Crystal	Symmetry	Case	Functional	Surface energy [J/m²]
BaAg3Zn2	P6/mmm	(30-31) surface	r2SCAN+rVV10	0.9
cubic Ta₃Cr₃N	No. 227	(111) face	r2SCAN+rVV10	3.0
BaCuSeF	P4/nmm	(111) surface	r2SCAN+rVV10	0.7
triclinic Sr₈Cr₇WO₃₂	No. 1	(111) face, no spin	DFT (r2SCAN)	0.4